Simulation summary

When the (Cr_i + C_Si) complex in Si (charge 0, Cs symmetry, local vibrational mode: the 2nd highest of 2 found about its light atoms) is calculated with r²SCAN (remark: further local modes may be missing), the fraction of the mode's kinetic energy localized on the defect's C atom is 0.77, the kinetic energy fraction of the mode localized on the larger contributor of the 2 Si neighbors at 1.95 Å from the defect C is 0.11, the squared amplitude of the normalised mass-weighted eigenvector on a Si atom 1.95 Å from the defect C, smaller of 2 such values is 0.10 and the angle between ⟨110⟩ and the displacement of the defect C atom is 0 deg.